Formula & Space group & System & Method & Result & experimental value \\
\hline
RbK3Pd2C4 & Pm & - & r²SCAN+rVV10 & theoretical minimum direct band gap 1.65 eV & - \\
D023 MgAg3 & I4/mmm & - & r²SCAN & shear modulus μ 33 GPa; tensile modulus 89 GPa & - \\
EuSO4 & I41/a & gap: HSE06, wavelength: 589, thickness: 500 & r²SCAN+rVV10 with independent particles and HSE06's gap, at long wavelengths & n(0) (IPA) 1.75; static birefringence Δn (IPA) 0.009 & EuSO4 (BaSO4 type, Pnma): refractive index = 1.67 (single crystal, at 589 nm, greatest principal value) \\
ordered BaSe0.5S0.5 & R-3m & - & PBE & ρ 4.58 g/cc; formation energy with respect to competing phases 4 meV atom⁻¹; cohesion energy 4.46 eV atom⁻¹ & - \\
MgMnSi2N4 & Pc & - & PBE & maximum local magnetic moment 3.64 Bohr magnetons; saturation magnetization 0.00 T; min(E_non-FM) − EFM -274 meV per magnetic atom & - \\
PdGa2S4 & Imma & - & HSE06 & theoretical minimum direct band gap 0.56 eV & - \\
AlSb & F-43m & - & HSE06 & theoretical minimum direct band gap 2.24 eV & smallest direct gap = 2.22 eV (zincblende, 298 K, electroreflectance) \\
titanium nitride fluoride & P4/nmm & - & r²SCAN & formation energy from the elements -2.50 eV atom⁻¹ & - \\
TiSiO4 & P6422 & - & PBE & net magnetic moment μ 0.00 μ_B/atom & - \\
MnFeF6 & P-1 & - & r²SCAN+U & degree of spin polarisation of a current flowing in the best direction 0.0 %; largest altermagnetic splitting between spin-up and spin-down bands 0.00 eV; average altermagnetic spin splitting 0.000 eV & - \\
YNiPdIn & F-43m & - & r²SCAN & formation energy from the elements -0.59 eV atom⁻¹ & - \\
zinc & R-3m & - & r²SCAN & ρ 7.23 g/cc; cohesion energy 1.45 eV atom⁻¹; density of states at the Fermi level 0.204 per eV per atom & Zn (P63/mmc): density = 7.2 g/cm³ (288 K, pressed); Zn (phase not stated): cohesive energy = 31.4 kcal/mol (latent heat of vaporization) \\
Mo3NiC4 & Immm & - & r²SCAN & formation energy from the elements 0.27 eV atom⁻¹ & - \\
Sr2FeH6 & Fm-3m & - & r²SCAN & H Bader charge -0.56 e & - \\
Cs2PbF6 & Fm-3m & - & HSE06 & theoretical band gap Eg 5.81 eV & - \\
tetragonal Na2ZnSnS4 & - & - & HSE06 & theoretical band gap Eg 3.10 eV & band gap = 3.1 eV (tetragonal) \\